{"formula": "interstitial H in amorphous In-Mg oxide (In:Mg = 5:1)", "case": "145-atom sample no. 3", "xc": "HISS + transition-state theory with r2SCAN prefactors", "remark": "a learned potential made the glass; the activation energy is too high, to judge by measurements on In-Ga-Zn oxides", "log10 of the defect's diffusivity in cm²/s (charge +1, at 100 °C)": -20.7, "log10 of the defect's diffusivity in cm²/s (charge +1, at 200 °C)": -16.6, "log10 of the defect's diffusivity in cm²/s (charge +1, at 300 °C)": -13.9, "log10 of the defect's diffusivity in cm²/s (charge +1, at 400 °C)": -11.9}
{"formula": "interstitial H in amorphous SnO2", "case": "mean over samples", "xc": "HSE06 (relaxed in HSE06) + transition-state theory with r2SCAN prefactors", "remark": "a learned potential made the glass; the activation energy is too high, to judge by measurements on In-Ga-Zn oxides", "log10 of the defect's diffusivity in cm²/s (at 100 °C, Fermi level at the conduction band minimum, with trapping at charge -1)": -18.7, "log10 of the defect's diffusivity in cm²/s (at 200 °C, Fermi level at the conduction band minimum, with trapping at charge -1)": -15.1, "log10 of the defect's diffusivity in cm²/s (at 300 °C, Fermi level at the conduction band minimum, with trapping at charge -1)": -12.7, "log10 of the defect's diffusivity in cm²/s (at 400 °C, Fermi level at the conduction band minimum, with trapping at charge -1)": -11.1}
{"formula": "interstitial H in amorphous InGaZnO4 of low density (4.75 g/cm³)", "case": "168-atom sample no. 7", "xc": "HSE06 + transition-state theory with r2SCAN prefactors", "remark": "a learned potential made the glass; the activation energy is too high, to judge by measurements", "log10 of the defect's diffusivity in cm²/s (charge +1, at 100 °C)": -19.5, "log10 of the defect's diffusivity in cm²/s (charge +1, at 200 °C)": -15.8, "log10 of the defect's diffusivity in cm²/s (charge +1, at 300 °C)": -13.4, "log10 of the defect's diffusivity in cm²/s (charge +1, at 400 °C)": -11.7}
{"formula": "interstitial hydrogen in amorphous indium gallium zinc oxide (In:Ga:Zn = 2:3:1)", "case": "174-atom sample no. 1", "xc": "r2SCAN + transition-state theory", "remark": "a learned potential made the glass; the activation energy is too high, to judge by measurements", "log10 of the defect's diffusivity in cm²/s (charge +1, at 100 °C)": -17.3, "log10 of the defect's diffusivity in cm²/s (charge +1, at 200 °C)": -13.7}
{"formula": "V_O in a-In-Ga-Zn-O (In:Ga:Zn = 3:1:1)", "case": "mean over samples", "xc": "HSE06 + transition-state theory with r2SCAN prefactors", "remark": "a learned potential made the glass; not checked against measurements", "log10 of the defect's diffusivity in cm²/s (charge +2, at 100 °C)": -19.7}
{"formula": "interstitial H in amorphous In-Si oxide (In:Si = 5:1)", "case": "mean over samples", "xc": "DD-PBE0 + transition-state theory with r2SCAN prefactors", "remark": "a learned potential made the glass; the activation energy is too high, to judge by measurements on In-Ga-Zn oxides", "log10 of the defect's diffusivity in cm²/s (at 100 °C, Fermi level at the conduction band minimum, with trapping at charge -1)": -19.3, "log10 of the defect's diffusivity in cm²/s (at 200 °C, Fermi level at the conduction band minimum, with trapping at charge -1)": -15.5, "log10 of the defect's diffusivity in cm²/s (at 300 °C, Fermi level at the conduction band minimum, with trapping at charge -1)": -13.0, "log10 of the defect's diffusivity in cm²/s (at 400 °C, Fermi level at the conduction band minimum, with trapping at charge -1)": -11.3}
{"formula": "interstitial H in amorphous In-Ga-Zn oxide (In:Ga:Zn = 2:1:2)", "case": "161-atom sample no. 7", "xc": "HISS + transition-state theory with r2SCAN prefactors", "remark": "a learned potential made the glass; the activation energy is too high, to judge by measurements", "log10 of the defect's diffusivity in cm²/s (charge +1, at 100 °C)": -20.3, "log10 of the defect's diffusivity in cm²/s (charge +1, at 200 °C)": -16.1, "log10 of the defect's diffusivity in cm²/s (charge +1, at 300 °C)": -13.4, "log10 of the defect's diffusivity in cm²/s (charge +1, at 400 °C)": -11.6}
{"formula": "V_O in a-In-Ga-Zn-O (In:Ga:Zn = 1:1:4)", "case": "156-atom sample no. 2", "xc": "r2SCAN + transition-state theory", "remark": "a learned potential made the glass; not checked against measurements; corrected for the glass's own relaxation", "log10 of the defect's diffusivity in cm²/s (charge +2, at 100 °C)": -16.7, "log10 of the defect's diffusivity in cm²/s (charge +2, at 200 °C)": -13.0}